r2SCAN meta-GGA gives BaMgIn$_3$ (I$\bar{4}$m2) a density of states N(E) averaged over approximately E$_F$ ± 0.2 eV of 0.309 states/eV per atom.
In the lab, UPS (P4/nmm) shows an ordered moment of 1.6 μB (ZrSiS type, for U). HSE06 hybrid DFT predicts that UPS (P4/nmm) has a density of states N(E) averaged over approximately E$_F$ ± 0.2 eV of 0.294 states/eV per atom, a spin polarisation of the electronic states near the Fermi level of 22.50 % and a maximum local spin moment of 1.880 μB.
DFT-LDA predicts that a film, in (001) orientation, of Sc$_5$Bi$_4$Se (about 15 Å thick (on the ordered crystal's own axes)) has a density of states N(E) averaged over approximately E$_F$ ± 0.2 eV of 0.313 states/eV per atom.
HSE12 predicts that the (110) surface of Ti2Fe (I4/mmm) (6.3 Å film) has a density of states N(E) averaged over approximately E$_F$ ± 0.2 eV of 0.490 states/eV per atom.
DFT (PBEsol) predicts that the (110) face of Ti$_3$Mo (Imma) (4.5 Å film) has a density of states N(E) averaged over approximately E$_F$ ± 0.2 eV of 1.421 states/eV per atom.
DFT (PBEsol) gives ZrMo$_4$ (I4/m) a density of states N(E) averaged over approximately E$_F$ ± 0.2 eV of 0.570 states/eV per atom.
MS-B86bl gives the (001) face of Au$_2$Al (Pnma) (13.3 Å film) a density of states N(E) averaged over approximately E$_F$ ± 0.2 eV of 0.319 states/eV per atom.
vdW-DF2 predicts that the (11$\bar{2}$0) face of LaYNi$_4$Sn$_2$ (P$\bar{6}$m2) (10.9 Å film) has a density of states N(E) averaged over approximately E$_F$ ± 0.2 eV of 0.846 states/eV per atom.
BEEF-vdW gives the (110) face of TiNb$_2$Mo$_3$ (P4/mmm) (9.0 Å film) a density of states N(E) averaged over approximately E$_F$ ± 0.2 eV of 1.075 states/eV per atom.
r²SCAN+rVV10 predicts that the (0001) face of Fe$_4$Co$_3$ (R$\bar{3}$m) (11.3 Å film) has a density of states N(E) averaged over approximately E$_F$ ± 0.2 eV of 0.400 states/eV per atom, a spin polarisation of the electronic states near the Fermi level of -46.37 % and a maximum local spin moment of 3.269 μB.
DFT (PBEsol) predicts that the (101) face of NiAu$_4$Ag (P4/mmm) (11.1 Å film) has a density of states N(E) averaged over approximately E$_F$ ± 0.2 eV of 0.683 states/eV per atom.
r2SCAN meta-GGA gives the (110) face of Ti$_2$CoZn (P4/mmm) (10.6 Å film) a density of states N(E) averaged over approximately E$_F$ ± 0.2 eV of 0.791 states/eV per atom, a spin polarisation of the electronic states near the Fermi level of 36.26 % and a maximum local spin moment of 1.541 μB.
TASK predicts that a 2D sheet of TaSnSe$_4$ (C2/m) (3 layers) has a density of states N(E) averaged over approximately E$_F$ ± 0.2 eV of 0.384 states/eV per atom.
DFT (PBEsol) predicts that the (11$\bar{2}$0) face of RbTmO$_2$ (R$\bar{3}$m) (3.4 Å film) has a density of states N(E) averaged over approximately E$_F$ ± 0.2 eV of 1.518 states/eV per atom, a spin polarisation of the electronic states near the Fermi level of -100 % and a maximum local spin moment of 1.772 μB.
HSE06 hybrid DFT predicts that the (001) face of NiAu$_2$Sn$_4$ (C2/m) (5.8 Å film) (remark: doubtful) has a density of states N(E) averaged over approximately E$_F$ ± 0.2 eV of 0.373 states/eV per atom.
DFT (PBEsol) gives a (100) film of PdAu4Ag3 (about 10 Å thick ({110} on the underlying tetragonal axes), with Cd for the outermost Ag) (remark: doubtful) a density of states N(E) averaged over approximately E$_F$ ± 0.2 eV of 0.280 states/eV per atom.
HSE06 hybrid DFT gives the (10-10) surface of Hf4CN3 (P-3m1) (5.5 Å film) a density of states N(E) averaged over approximately E$_F$ ± 0.2 eV of 0.516 states/eV per atom.
DFT-LDA gives the (010) face of Ta$_2$Co$_3$Cu$_3$ (Cm) (5.4 Å film) a density of states N(E) averaged over approximately E$_F$ ± 0.2 eV of 1.107 states/eV per atom.
HSEsol predicts that the (100) face of BaMg$_2$AuAg (I4mm) (8.9 Å film) has a density of states N(E) averaged over approximately E$_F$ ± 0.2 eV of 0.498 states/eV per atom.
r2SCAN meta-GGA predicts that the (010) surface of InAuNiSn (C2/m) (8.3 Å film) has a density of states N(E) averaged over approximately E$_F$ ± 0.2 eV of 0.542 states/eV per atom.
DFT-LDA predicts that the (010) face of Au$_2$Ag$_3$ (Fdd2) (10.5 Å film) (remark: doubtful: a label or description may not fit the structure that was computed) has a density of states N(E) averaged over approximately E$_F$ ± 0.2 eV of 0.291 states/eV per atom.
HSE06 hybrid DFT gives the (110) face of Sc$_5$ZrAu$_4$ (P4/mmm) (9.4 Å film) a density of states N(E) averaged over approximately E$_F$ ± 0.2 eV of 0.670 states/eV per atom.
r2SCAN meta-GGA predicts that the (110) face of GaSn$_2$Sb (I$\bar{4}$2d) (4.5 Å film) has a density of states N(E) averaged over approximately E$_F$ ± 0.2 eV of 0.358 states/eV per atom.
HSE06 hybrid DFT predicts that the (110) face of ScTa$_4$Fe$_5$ (P4/mmm) (6.4 Å film) has a density of states N(E) averaged over approximately E$_F$ ± 0.2 eV of 0.469 states/eV per atom, a spin polarisation of the electronic states near the Fermi level of 13.31 % and a maximum local spin moment of 2.565 μB.